## gaseous CrO2Cl, name: chlorodioxochromium
ωB97M-V//ωB97X-D3(BJ) results
change in cation energy upon geometry optimization from the neutral structure: -0.40 eV
energy change of the anion on relaxation from the neutral geometry: -0.41 eV